When In₆Se₃S₂ (R-3m) (T = 300 K) is calculated with r2SCAN+rVV10 (remark: metallic, and in good metals electrons carry most of the heat; the lattice part leaves out scattering by electrons, so may be too high), the a-axis lattice thermal conductivity is 0.80 W/(m·K), the κ_L along b is 0.80 W/(m·K) and the lattice thermal conductivity along the c axis is 0.41 W/(m·K).
We ran r2SCAN meta-GGA on Ba₃(BO₃)As (P6₃/mmc) (T = 300 K) and found that its a-axis lattice thermal conductivity is 1.8 W/(m·K), its κ_L along b is 1.8 W/(m·K) and its lattice thermal conductivity along the c axis is 1.3 W/(m·K).
When Y2IrO6 (P21/c) (at 600 K) is calculated with r2SCAN meta-GGA, the a-axis lattice thermal conductivity is 2.1 W/(m·K), the κ_L along b is 2.5 W/(m·K) and the lattice thermal conductivity along the c axis is 1.5 W/(m·K).
We ran r2SCAN+rVV10 on Ca3Te2S (P-3m1) (at 600 K) and found that its lattice thermal conductivity κ_L is 2.2 W/(m·K), its phonon thermal conductivity of the isotopically pure crystal is 2.2 W/(m·K), its lattice contribution to the thermal conductivity with 100 nm grains is 1.7 W/(m·K), its phonon thermal diffusivity is 1.5 mm²/s, its volumetric specific heat at constant volume is 1.43 MJ/(m³ K) and its heat-capacity-weighted anharmonic linewidth (% of frequency) is 3.6.
We ran r2SCAN meta-GGA on Y2MnScS6 (P21/c) (at 300 K) and found that its lattice thermal conductivity κ_L is 2.0 W/(m·K), its phonon thermal conductivity of the isotopically pure crystal is 2.0 W/(m·K), its lattice contribution to the thermal conductivity with 100 nm grains is 1.7 W/(m·K), its phonon thermal diffusivity is 1.1 mm²/s, its volumetric specific heat at constant volume is 1.86 MJ/(m³ K) and its heat-capacity-weighted anharmonic linewidth (% of frequency) is 2.3.
We ran r2SCAN+rVV10 on P (phosphorus) (P-3m1) (T = 600 K) and found that its lattice thermal conductivity κ_L is 32 W/(m·K), its phonon thermal conductivity of the isotopically pure crystal is 32 W/(m·K), its lattice contribution to the thermal conductivity with 100 nm grains is 19 W/(m·K), its phonon thermal diffusivity is 17 mm²/s, its volumetric specific heat at constant volume is 1.83 MJ/(m³ K) and its heat-capacity-weighted anharmonic linewidth (% of frequency) is 0.93.
We ran r2SCAN+rVV10 on cesium tin oxide (Cs₂Sn₂O₃) (Pnma) (T = 300 K) and found that its a-axis lattice thermal conductivity is 0.36 W/(m·K), its κ_L along b is 2.0 W/(m·K) and its lattice thermal conductivity along the c axis is 0.99 W/(m·K).
When C54 TiGe2 (Fddd) (at 600 K) is calculated with r2SCAN meta-GGA (remark: metallic, and in good metals electrons carry most of the heat; by r2SCAN, their part is 52 W/(m K) at 300 K; the lattice part leaves out scattering by electrons, so may be too high), the a-axis lattice thermal conductivity is 3.6 W/(m·K), the κ_L along b is 3.4 W/(m·K) and the lattice thermal conductivity along the c axis is 6.9 W/(m·K).
We ran r2SCAN meta-GGA on HgMoO₄ (mercury(II) molybdate) (C2/c) (T = 600 K) and found that its lattice thermal conductivity κ_L is 1.6 W/(m·K), its phonon thermal conductivity of the isotopically pure crystal is 1.6 W/(m·K), its lattice contribution to the thermal conductivity with 100 nm grains is 1.4 W/(m·K), its phonon thermal diffusivity is 0.57 mm²/s, its volumetric specific heat at constant volume is 2.76 MJ/(m³ K) and its heat-capacity-weighted anharmonic linewidth (% of frequency) is 5.6.
When Ba₂SrSeO₆ (Fm-3m) (T = 300 K) is calculated with r2SCAN meta-GGA, the lattice thermal conductivity κ_L is 3.4 W/(m·K), the phonon thermal conductivity of the isotopically pure crystal is 3.5 W/(m·K), the lattice contribution to the thermal conductivity with 100 nm grains is 2.9 W/(m·K), the phonon thermal diffusivity is 1.5 mm²/s, the volumetric specific heat at constant volume is 2.25 MJ/(m³ K) and the heat-capacity-weighted anharmonic linewidth (% of frequency) is 2.2.
When lanthanum magnesium niobium nitride (LaMg₂NbN₄) (Pmn2₁) (T = 600 K) is calculated with r2SCAN meta-GGA, the a-axis lattice thermal conductivity is 5.7 W/(m·K), the κ_L along b is 2.7 W/(m·K) and the lattice thermal conductivity along the c axis is 4.1 W/(m·K).
When TiP2S6 (Fdd2) (at 300 K) is calculated with r2SCAN meta-GGA, the lattice thermal conductivity κ_L is 2.7 W/(m·K), the phonon thermal conductivity of the isotopically pure crystal is 2.7 W/(m·K), the lattice contribution to the thermal conductivity with 100 nm grains is 1.8 W/(m·K), the phonon thermal diffusivity is 2.0 mm²/s, the volumetric specific heat at constant volume is 1.32 MJ/(m³ K) and the heat-capacity-weighted anharmonic linewidth (% of frequency) is 1.3.
When Cr₃B₇O₁₃Cl (F-43c) (T = 300 K) is calculated with r2SCAN+U, the lattice thermal conductivity κ_L is 2.2 W/(m·K), the phonon thermal conductivity of the isotopically pure crystal is 2.2 W/(m·K), the lattice contribution to the thermal conductivity with 100 nm grains is 2.1 W/(m·K), the phonon thermal diffusivity is 0.91 mm²/s, the volumetric specific heat at constant volume is 2.43 MJ/(m³ K) and the heat-capacity-weighted anharmonic linewidth (% of frequency) is 5.7.
When Ba3ScIrO6 (R-3c) (at 300 K) is calculated with r2SCAN meta-GGA, the lattice thermal conductivity κ_L is 6.4 W/(m·K), the phonon thermal conductivity of the isotopically pure crystal is 6.4 W/(m·K), the lattice contribution to the thermal conductivity with 100 nm grains is 4.4 W/(m·K), the phonon thermal diffusivity is 2.8 mm²/s, the volumetric specific heat at constant volume is 2.24 MJ/(m³ K) and the heat-capacity-weighted anharmonic linewidth (% of frequency) is 1.5.
We ran r2SCAN+rVV10 on barium calcium indium arsenide (Ba₂CaIn₂As₄) (C2/m) (T = 300 K) and found that its lattice thermal conductivity κ_L is 1.6 W/(m·K), its phonon thermal conductivity of the isotopically pure crystal is 1.6 W/(m·K), its lattice contribution to the thermal conductivity with 100 nm grains is 1.1 W/(m·K), its phonon thermal diffusivity is 1.1 mm²/s, its volumetric specific heat at constant volume is 1.40 MJ/(m³ K) and its heat-capacity-weighted anharmonic linewidth (% of frequency) is 2.8.
When CuZnGaSe3 (Cm) (at 300 K) is calculated with r2SCAN meta-GGA, the a-axis lattice thermal conductivity is 8.0 W/(m·K), the κ_L along b is 8.7 W/(m·K) and the lattice thermal conductivity along the c axis is 7.5 W/(m·K).
When InAsO₄ (indium arsenate) (Pnma) (T = 300 K) is calculated with r2SCAN meta-GGA, the a-axis lattice thermal conductivity is 4.9 W/(m·K), the κ_L along b is 5.1 W/(m·K) and the lattice thermal conductivity along the c axis is 4.7 W/(m·K).
We ran r2SCAN+rVV10 on cubic gallium antimonide (T = 600 K) and found that its lattice thermal conductivity κ_L is 15 W/(m·K), its phonon thermal conductivity of the isotopically pure crystal is 16 W/(m·K), its lattice contribution to the thermal conductivity with 100 nm grains is 6.7 W/(m·K), its phonon thermal diffusivity is 11 mm²/s, its volumetric specific heat at constant volume is 1.44 MJ/(m³ K) and its heat-capacity-weighted anharmonic linewidth (% of frequency) is 1.2.
When NbCl₄ (niobium tetrachloride) (C2/m) (T = 600 K) is calculated with r2SCAN+rVV10, the lattice thermal conductivity κ_L is 1.3 W/(m·K), the phonon thermal conductivity of the isotopically pure crystal is 1.3 W/(m·K), the lattice contribution to the thermal conductivity with 100 nm grains is 1.1 W/(m·K), the phonon thermal diffusivity is 0.77 mm²/s, the volumetric specific heat at constant volume is 1.66 MJ/(m³ K) and the heat-capacity-weighted anharmonic linewidth (% of frequency) is 6.0.
When HfOS (hafnium oxysulfide) (P2₁3) (T = 300 K) is calculated with r2SCAN meta-GGA, the lattice thermal conductivity κ_L is 9.0 W/(m·K), the phonon thermal conductivity of the isotopically pure crystal is 9.1 W/(m·K), the lattice contribution to the thermal conductivity with 100 nm grains is 5.4 W/(m·K), the phonon thermal diffusivity is 4.0 mm²/s, the volumetric specific heat at constant volume is 2.25 MJ/(m³ K) and the heat-capacity-weighted anharmonic linewidth (% of frequency) is 0.77.
When barium lanthanum bismuth sulfide (Ba₃LaBiS₆) (R-3c) (T = 300 K) is calculated with r2SCAN+rVV10, the a-axis lattice thermal conductivity is 1.2 W/(m·K), the κ_L along b is 1.2 W/(m·K) and the lattice thermal conductivity along the c axis is 1.8 W/(m·K).
When GaSiSe (R-3m) (T = 300 K) is calculated with r2SCAN+rVV10, the lattice thermal conductivity κ_L is 25 W/(m·K), the phonon thermal conductivity of the isotopically pure crystal is 27 W/(m·K), the lattice contribution to the thermal conductivity with 100 nm grains is 11 W/(m·K), the phonon thermal diffusivity is 15 mm²/s, the volumetric specific heat at constant volume is 1.59 MJ/(m³ K) and the heat-capacity-weighted anharmonic linewidth (% of frequency) is 0.59.
When WMoTe₂Se₂ (P3m1) (T = 600 K) is calculated with r2SCAN+rVV10, the a-axis lattice thermal conductivity is 16 W/(m·K), the κ_L along b is 16 W/(m·K) and the lattice thermal conductivity along the c axis is 0.80 W/(m·K).
We ran r2SCAN meta-GGA on bismuth scandium sulfide (BiScS₃) (R3c) (T = 300 K) and found that its a-axis lattice thermal conductivity is 2.1 W/(m·K), its κ_L along b is 2.1 W/(m·K) and its lattice thermal conductivity along the c axis is 2.6 W/(m·K).